DFT results

We ran r2SCAN meta-GGA on the (100) surface of W5Ge3 (I4/mcm) and found that its WF is 4.19 eV.